First-principles data

Formula; Space group; System; Method; Remark; Result
CeNaS2; R-3m; -; MACE-MPA-0 (machine-learned potential); -; atomic volume 25 Å3/atom
CaIrAl3; I4mm; -; rev-vdW-DF2; doubtful: it includes the strain energy of another functional's geometry; ΔHf -0.5 eV atom⁻¹
Mn2MgP2; P-3m1; -; PBEsol+U+SOC; -; magnetic moment per atom 0.4 Bohr magnetons per atom
Ba3Sr4O7; Immm; -; r²SCAN; -; maximum distance from Sr to its first-shell neighbors 2.726 Å
InCdAsS; R3m; -; r2SCAN0; -; calculated electronic band gap 1.9 eV
CdRh5; P4/mmm; uniaxial strain ∥ [110]: +2.4%, transverse dimensions constant; TASK; -; calculated electronic band gap 0.0 eV
Sc2ZnAl; P4/mmm; -; PBEsol; -; "near-Fermi-level density of states (DOS, window half-width ≈ 0.2 eV) 0.627 states/eV per atom; Fermi-surface average of vF 3.461 10⁵ m/s; VRH shear modulus G 48.64 GPa; modulus of elasticity (Hill average) 122.1 GPa; C11 111.8 GPa; C12 65.13 GPa"
CSi9; I-4; -; PET-OMAD-S (machine-learned potential); -; "VRH shear modulus G 65.30 GPa; modulus of elasticity (Hill average) 162.2 GPa; C11 176.8 GPa; C12 63.72 GPa; C13 71.84 GPa; C33 173.8 GPa"